Computed values

According to r2SCAN+rVV10//rev-vdW-DF2, the reaction cyclo[CH(SiI2)CHCHCHCH]* → cyclo[CH(SiI)CHCHCHCH]* + I* on Si-terminated hexagonal MoSi2(10-11) (remark: the same calculation in rev-vdW-DF2 missed its lab check; the surface itself rearranges; no saddle, as the path falls straight to the products) has an energy barrier of the proposed pathway from the adsorbed reactant of 0.46 eV. At the ωB97M-V//ωB97X-D3(BJ) level, the gas-phase dissociative ionization e⁻ + Ti(CF3)(OMe)3 → Ti(CF3)(OMe)2 + OCH3⁺ (rearranged) + 2 e⁻ (remark: not checked against measurements) shows a thermochemical threshold E$_{th}$(0 K) of 11.13 eV. According to r2SCAN + a Boltzmann size-effect model, MoPt2-type VNi$_{2}$ ((010)-oriented single crystal, current in the (010) plane at 90° to [100], completely diffuse boundary scattering at the surfaces) (remark: not checked against measurements; its bulk resistivity comes from a calculation that missed its lab check) has a ρ(295 K) of a square wire, w = h = 5 nm of 104 μΩ·cm, a ρ(295 K) of a square wire, w = h = 10 nm of 72.8 μΩ·cm and a ρ(295 K) of a square wire, w = h = 20 nm of 57.3 μΩ·cm. At the DD-PBE0 + transition-state theory with r2SCAN prefactors level, an O vacancy in amorphous Ga-Zn oxide (Ga:Zn = 5:1) (174-atom sample no. 6) (remark: a learned potential made the glass; not checked against measurements) shows a log10 of the effective defect diffusivity in cm²/s at 100 °C, Fermi level at the conduction band minimum, including trapping at charge 0 of -50.6, a log10 of the effective defect diffusivity in cm²/s at 200 °C, Fermi level at the conduction band minimum, including trapping at charge 0 of -39.8, a log10 of the effective defect diffusivity in cm²/s at 300 °C, Fermi level at the conduction band minimum, including trapping at charge 0 of -32.7 and a log10 of the effective defect diffusivity in cm²/s at 400 °C, Fermi level at the conduction band minimum, including trapping at charge 0 of -27.7. According to B3LYP-D4/C-PCM, the first intermediate in the aqueous cleavage of the Si-O bond of SiF3-OSi(CH3)3 (a cluster model of a silylated oxide or low-k film) by OH⁻ (3 further explicit waters, etchant at 1 mol/L, associative path; at this point: adduct) has a Si–O(leaving group) distance of 1.640 Å. At the DD-r2SCAN level, a defect pair of interstitial hydrogen and a vacancy on the oxygen sublattice in bixbyite In$_{2}$O$_{3}$ in Ia$\bar{3}$, #206 (total magnetic moment 1 μB for q = +2 and 0 μB for q = +1, metastable configuration at q = +1) (remark: one charge is never the lowest (negative U); the pair isn't bound at some charges; the host also self-traps holes; such values missed their lab check) shows a vertical transition energy for radiative hole capture, initial charge state +1 of 2.31 eV. According to ωB97X-D3(BJ), gaseous CrBr3 (name: chromium tribromide) has a zero-point energy of 0.077 eV. According to ωB97X-D3(BJ), gaseous MnCl(CO)4⁻ (doublet, anion of: tetracarbonylchloromanganese) has a Mn Hirshfeld charge of -0.10 e, a Cl Hirshfeld charge of -0.40 e, a min. signed Hirshfeld charge on one CO ligand of -0.17 e, a highest net charge on an individual carbonyl ligand from Hirshfeld population analysis of -0.08 e, a Hirshfeld spin population on the Mn atom of 0.74 and a Hirshfeld spin population on the Cl atom of 0.06. At the CCSD(T)//ωB97X-D3(BJ) level, the gas-phase ion-pair formation e⁻ + GeMeCl → GeCl⁺ + CH3⁻ + e⁻ (remark: not checked against measurements) shows a thermochemical threshold E$_{th}$(0 K) of 10.03 eV. At the rev-vdW-DF2 level, the band of the O-H stretch of weakly hydrogen-bonded OH bonded to Al (the lower in wavenumber of 2 such; 5 modes per cell) on OH/H$_{2}$O-terminated AlN(0001) (3:1 ratio, all surface Al atoms capped) (in-plane cell area of 1.0 nm²) (remark: the slab has an unscreened polarization field) shows a mean bond distance of the stretching bonds of 0.979 Å. At the DFT-HSE06 level, V_O containing one H in amorphous In_10Ga_1Zn_1O_x (mean over sites, Fermi level at the conduction band minimum, against ½O$_{2}$ and ½H$_{2}$) (remark: a learned potential made the glass; not checked against measurements; some of its traps are shallow in r2SCAN, and may ionise in a larger cell) shows an E$_{f}$ (q = -1) of 4.87 eV. At the BEEF-vdW on rescaled rev-vdW-DF2 geometries level, arsenic incorporated at one Si lattice site 4.2 Å beneath the TaSi$_{2}$(10$\bar{1}$2) surface (Si-terminated) (remark: the same calculation in rev-vdW-DF2 missed its lab check on pure metals) shows a reaction energy of As-for-Si substitution by AsH$_{3}$ gas, with 3/2 H$_{2}$(g) and solid Si as by-products of -0.12 eV.